Task: estimate the r2SCAN on r2SCAN+rVV10 geometries result for a free-standing (001) film of 6 cation layers cut from monoclinic (P21/c) ZrO2 (2×1 cell, bare, doped with 1 Ti for Zr per 54 Å² cell, dopants in the outermost cation layer) (remark: not checked against measurements).
Answer: energy to dissolve rutile TiO<sub>2</sub> in the host and precipitate monoclinic ZrO<sub>2</sub> -0.590 eV per Ti and doping-induced shift of the dopant-side vacuum level relative to the far-side vacuum level -0.09 eV

Q: What does r2SCAN+rVV10 give for a free-standing (111) slab of monoclinic (P21/c) HfO<sub>2</sub> with 6 cation layers (no adsorbates, 1 Ti_Hf per 49 Å² supercell, dopants in the second cation plane) (remark: not checked against measurements)?
A: The energy to dissolve rutile TiO<sub>2</sub> in the host and precipitate monoclinic HfO<sub>2</sub> is 0.156 eV per Ti and the doping-induced shift of the dopant-side vacuum level relative to the far-side vacuum level is 0.13 eV.